Q: What does transition-state theory on optB88-vdW//r²SCAN+rVV10 give for tricarbonyl(cycloheptatriene)molybdenum adsorbed on a full inhibitor layer of bis(dimethylamino)dimethylsilane (bound by SiMe2(NMe2)2 + H* → SiC4H12N* + C2H7N; 2.1 per nm²) on amorphous SiO2 film surface with an areal OH density of 4.1/nm² (1.45 nm² cell) (remark: not checked against measurements; one patch of a glass that a learned potential made; the slab has a lower form; with estimated vibrations)?
A: The Arrhenius E_a for molecular desorption at 250 °C is 0.98 eV, the base-10 logarithm of the rate constant for desorption of the intact molecule in s⁻¹ at 150 °C is 6.3, the base-10 logarithm of the rate constant for desorption of the intact molecule in s⁻¹ at 250 °C is 8.5 and the base-10 logarithm of the rate constant for desorption of the intact molecule in s⁻¹ at 350 °C is 10.0.